| Crystal | Space group | Case | Functional | Result |
|---|---|---|---|---|
| Ti4Si3Ge | Fmmm | - | r²SCAN | lattice constant a 7.290 Å; lattice constant b 7.585 Å; lattice constant c 8.594 Å; density 4.869 g/cm³; mean distance to the nearest neighbour 2.630 Å |
| ordered GeS0.25Se0.75 | Pm | +0.5% uniaxial strain along [010] | rev-vdW-DF2 | volume 23 Å³/atom |